{"formula": "interstitial Cl in amorphous InGaZnO4 of low density (5.53 g/cm³)", "case": "mean over sites, Fermi level at the conduction band minimum, against ½Cl2", "xc": "HISS", "remark": "a learned potential made the glass; not checked against measurements", "E_form, charge state -1 [eV]": -1.52}